- near-interface O vacancy in a-Al₂O₃/β-Ga₂O₃(-201), 1.4 Å into the amorphous Al2O3 from interface 1, total charge 0, reaction: the O vacancy + H2 → 2 H on its cations: HSE06 (remark: one path at one site in one model; not checked against measurements) energy of the final state relative to the neutral site alone and H2 in the gas -0.60 eV
- O vacancy near the monoclinic-HfO₂(001)/amorphous-SiO₂ interface, 2.2 Å into the amorphous SiO2 from interface 1, total charge 0, reaction: Si-Si + H2 → Si-H + H-Si: HISS (remark: one path at one site in one model; an end point may not be fully relaxed; may include a change elsewhere in the stack; the path dips below its end; not checked against measurements) energy of the final state relative to the neutral site alone and H2 in the gas -0.64 eV
- near-interface V_O, a-Al₂O₃ on bixbyite In₂O₃(001), 5.1 Å into the amorphous Al2O3 from interface 2, total charge 0, reaction: the O vacancy + H2 → 2 H on its cations: RPBE (remark: one path at one site in one model; not checked against measurements) energy of the final state relative to the neutral site alone and H2 in the gas -0.54 eV
- oxygen vacancy near the a-Al₂O₃/a-In₃GaZn₂O₈ interface, 5.2 Å into the amorphous Al2O3 from interface 1, total charge 0, reaction: the O vacancy + H2 → 2 H on its cations: HISS (remark: one path at one site in one model; may include a change elsewhere in the stack; not checked against measurements) energy of the final state relative to the neutral site alone and H2 in the gas -0.64 eV
- an O vacancy near the interface of amorphous HfO2 on monolayer WSe2, 2.0 Å into the amorphous HfO2 from interface 1, total charge 0, reaction: the O vacancy + H2 → 2 H on its cations: HSE06+D3(BJ) (remark: one path at one site in one model; the H2 is bound to the site; not checked against measurements) energy of the final state relative to the neutral site alone and H2 in the gas -2.00 eV
- an O vacancy near the interface of orthorhombic Hf0.5Zr0.5O2(100) on amorphous SiO2, 0.7 Å into the orthorhombic Hf0.5Zr0.5O2 from interface 1, total charge 0, reaction: the O vacancy + H2 → 2 H on its cations: HSE06 (remark: one path at one site in one model; the H2 is bound to the site; not checked against measurements) energy of the final state relative to the neutral site alone and H2 in the gas -1.31 eV
- oxygen vacancy near the a-SiO₂/a-InGaZnO₄ interface, 2.2 Å into the amorphous InGaZnO4 from interface 2, total charge 0, reaction: the O vacancy + H2 → 2 H on its cations: r²SCAN (remark: one path at one site in one model; an end point may not be fully relaxed; the products have a lower arrangement; not checked against measurements) energy of the final state relative to the neutral site alone and H2 in the gas 0.29 eV
- a regular Zn-O bond near the interface of amorphous HfO2 on amorphous InGaZnO4, 0.4 Å into the amorphous HfO2 from interface 1, total charge 0, reaction: Zn-O + H2 → Zn-H + H-O: r²SCAN (remark: one path at one site in one model; the products have a lower arrangement; not checked against measurements) energy of the final state relative to the neutral site alone and H2 in the gas 1.84 eV
- regular zinc-oxygen bond near the interface of amorphous HfO₂ on amorphous InGa₃Zn₂O₈, 0.3 Å into the amorphous HfO2 from interface 1, total charge 0, reaction: Zn-O + H2 → Zn-H + H-O: HSE06 (remark: one path at one site in one model; the bonds that change differ from those named; an end point may not be fully relaxed; may include a change elsewhere in the stack; the end differs between HSE06 and r2SCAN; not checked against measurements) energy of the final state relative to the neutral site alone and H2 in the gas 0.46 eV
- oxygen monovacancy in the near-interface region of HfO₂/SiO₂ on (001) Si₀.₇₅Ge₀.₂₅ under Si-matched in-plane strain, 2.6 Å into the amorphous SiO2 from interface 1, the upper (001) face of Si0.75Ge0.25 against SiO2, total charge 0, reaction: among the atoms of Si-Si + H2, a step that breaks H-H and forms Hf-O, Si-H and Si-H: HSE06 (remark: one path at one site in one model; not checked against measurements) energy of the final state relative to the neutral site alone and H2 in the gas -2.15 eV
- regular gallium-oxygen bond near the interface of amorphous HfO₂ on amorphous InGaZn₄O₇, 2.1 Å into the amorphous InGaZn4O7 from interface 1, total charge 0, reaction: Ga-O + H2 → Ga-H + H-O: HSE06 (remark: one path at one site in one model; the products have a lower arrangement; not checked against measurements) energy of the final state relative to the neutral site alone and H2 in the gas 1.00 eV
- regular Hf-O bond near the interface of HfO2 on Si(001), 1.7 Å into the amorphous HfO2 from interface 1, the upper (001) face of Si against HfO2, total charge 0, reaction: among the atoms of Hf-O + H2, a step that breaks Si-O and H-H and forms Si-H, O-Hf and O-H: r²SCAN (remark: one path at one site in one model; an end point may not be fully relaxed; not checked against measurements) energy of the final state relative to the neutral site alone and H2 in the gas 1.65 eV
- V_O near the interface of Al₂O₃ with cation-terminated In₀.₅Ga₀.₅As(001), 0.1 Å into the In0.5Ga0.5As from interface 1, the upper cation-terminated (001) face of In0.5Ga0.5As against Al2O3, total charge 0, reaction: the O vacancy + H2 → 2 H on its cations: RPBE (remark: one path at one site in one model; an end point may not be fully relaxed; the path dips below its end; not checked against measurements) energy of the final state relative to the neutral site alone and H2 in the gas 1.64 eV
- regular silicon-oxygen bond near the interface of amorphous ZrO₂ on amorphous SiO₂, 1.4 Å into the amorphous SiO2 from interface 1, total charge 0, reaction: Si-O + H2 → Si-H + H-O: HSE06 (remark: one path at one site in one model; the products have a lower arrangement; not checked against measurements) energy of the final state relative to the neutral site alone and H2 in the gas 2.98 eV
- an O vacancy near the interface of amorphous Al2O3 on amorphous InGa3Zn2O8, 1.9 Å into the amorphous Al2O3 from interface 2, total charge 0, reaction: the O vacancy + H2 → 2 H on its cations: r²SCAN (remark: one path at one site in one model; not checked against measurements) energy of the final state relative to the neutral site alone and H2 in the gas -0.17 eV
- oxygen vacancy near the a-Al₂O₃/a-InGaZnO₄ interface, 6.4 Å into the amorphous InGaZnO4 from interface 1, total charge 0, reaction: the O vacancy + H2 → 2 H on its cations: RPBE (remark: one path at one site in one model; an end point may not be fully relaxed; the path dips below its end; not checked against measurements) energy of the final state relative to the neutral site alone and H2 in the gas 1.89 eV
- oxygen vacancy near the a-HfO₂/a-In₂O₃ interface, 1.0 Å into the amorphous HfO2 from interface 1, total charge 0, reaction: the O vacancy + H2 → 2 H on its cations: RPBE (remark: one path at one site in one model; an end point may not be fully relaxed; may include a change elsewhere in the stack; the path dips below its end; not checked against measurements) energy of the final state relative to the neutral site alone and H2 in the gas 0.66 eV
- oxygen vacancy near the a-ZrO₂/a-Al₂O₃ interface, 0.1 Å into the amorphous Al2O3 from interface 1, total charge 0, reaction: the O vacancy + H2 → 2 H on its cations: HSE06 (remark: one path at one site in one model; the H2 is bound to the site; not checked against measurements) energy of the final state relative to the neutral site alone and H2 in the gas -0.56 eV
- vacant O site near the interface of orthorhombic-phase Hf₀.₅Zr₀.₅O₂(100) on amorphous Al₂O₃, 0.7 Å into the amorphous Al2O3 from interface 1, total charge 0, reaction: the O vacancy + H2 → 2 H on its cations: RPBE (remark: one path at one site in one model; may include a change elsewhere in the stack; not checked against measurements) energy of the final state relative to the neutral site alone and H2 in the gas -0.54 eV